AgAlGeS4 (space group I-4, tetragonal), under uniaxial strain of -1% in the [001] direction by r2SCAN → mh* (harmonic average over directions) 1.259 m0, median photon energy hν for optical transitions 6.466 eV, strain energy Es 0.168 meV atom⁻¹, uniaxial stress (+ tensile, − compressive) -0.222 GPa
LiAg2NbSe4 (space group P-42m) by AM05 → mh* (harmonic average over directions) 0.731 m0, arithmetic mean of the Voigt and Reuss shear moduli 9.02 GPa, aggregate Young's modulus Y (VRH) 23.37 GPa, elastic stiffness coefficient c11 53.38 GPa, elastic stiffness coefficient c12 11.04 GPa
CoLiNaS2 (space group Cm, monoclinic) by r2SCAN → mh* (harmonic average over directions) 1.317 m0, arithmetic mean of the Voigt and Reuss shear moduli 28.10 GPa, aggregate Young's modulus Y (VRH) 69.84 GPa, max. atomic spin moment ms 2.378 μB, Poisson's ratio (Voigt–Reuss–Hill average) 0.243, longitudinal sound velocity vl (polycrystalline) 5.358 km s⁻¹
CGeSiSn (space group I212121, orthorhombic), under uniaxial strain of +2% in the [010] direction by r2SCAN → mh* (harmonic average over directions) 0.452 m0, strain energy Es 3.299 meV atom⁻¹, uniaxial stress (+ tensile, − compressive) 3.041 GPa
O6PbSrTe (space group P312, trigonal) by r2SCAN → mh* (harmonic average over directions) 4.539 m0, arithmetic mean of the Voigt and Reuss shear moduli 41.27 GPa, aggregate Young's modulus Y (VRH) 107.5 GPa, elastic stiffness coefficient c11 199.5 GPa, elastic stiffness coefficient c12 105.9 GPa
Ca4MgTe5 (space group R-3m, rhombohedral) by PBEsol → mh* (harmonic average over directions) 0.339 m0
ordered Cs0.25Rb0.75GdO2 (space group R-3m, rhombohedral) by PBEsol → mh* (harmonic average over directions) 1.124 m0, arithmetic mean of the Voigt and Reuss shear moduli 45.28 GPa, aggregate Young's modulus Y (VRH) 114.9 GPa, elastic stiffness coefficient c11 178.2 GPa, elastic stiffness coefficient c12 53.87 GPa, elastic stiffness coefficient c13 36.24 GPa
AlH6Lu (space group R-3m, rhombohedral), at 8 GPa by PBEsol → mh* (harmonic average over directions) 0.348 m0